Computed values

Compound  Space group  Functional  Remark  me* [m₀]
MgGa2O4  Cmcm  r2SCAN+D4  -  0.29
ScInAl2N4  R-3m  SOGGA  -  0.47
Cd2PbSe4Zn  Pm, monoclinic  DFT (r2SCAN)  -  0.28
AsIn6P5  Pmm2, orthorhombic  DFT (PBEsol)  -  0.03
ordered Mg0.5Cd0.5O  R3m, rhombohedral  SOGGA  -  0.17
Hg2SiTe4  I-42m, tetragonal  GLLB-SC  -  0.11
Ag4Te4Ti  I-42m, tetragonal  DFT (PBEsol)  -  0.99
Al4CaO8Sr  F-43m, cubic  DFT (PBEsol)  -  0.35
In2SSeTe  Cc, monoclinic  DFT (PBEsol)  -  0.11
CuAl3Ga2O8  Imm2  DFT (r2SCAN)  -  0.34
Ag3Ga2InS6  C2/m, monoclinic  TASK  doubtful  0.36
MoNb2O8  Cm, monoclinic  DFT (r2SCAN)  -  1.23